Simulation summary

[PET-MAD-S 1.6 (machine-learned potential)] tetragonal TlLi₃TeSe₂ [#123] (remark: doubtful: the cell and its end members may not have kept one structure): mixing energy relative to Li₃TlTe₃ and Li₃TlSe₃ in the Pm3̄m structure = 22.21 meV/atom
[PBE] tetragonal TlLi₃Te₂Se [#123] (remark: doubtful: the cell and its end members may not have kept one structure): mixing energy relative to Li₃TlTe₃ and Li₃TlSe₃ in the Pm3̄m structure = 17.55 meV/atom